Computed values

Q: What does ωB97X-D3(BJ) give for the gas-phase ligand exchange RuH2Cl2 + SiH4 → RuH3Cl + SiH3Cl (remark: a species has a lower, rearranged form; a species is a high-lying singlet, not what would really form)?
A: The Ru-H distance (new bond, first product) is 1.52 Å, the first-product Mayer bond order for the newly created Ru–H bond is 0.82 and the Hirshfeld atomic charge of ruthenium in product 1 is 0.36 e.

Q: What does ωB97X-D3(BJ) give for the gas-phase ligand exchange RuH3Cl + SiH4 → RuH4 + SiH3Cl?
A: The Ru-H distance (new bond, first product) is 1.55 Å, the first-product Mayer bond order for the newly created Ru–H bond is 0.96, the Hirshfeld atomic charge of ruthenium in product 1 is 0.28 e, the length of the new silicon–chlorine bond in the second reaction product is 2.05 Å, the Mayer's bond order for the new silicon-chlorine bond in the second-listed product is 1.13 and the Hirshfeld charge of the silicon atom in the second product is 0.34 e.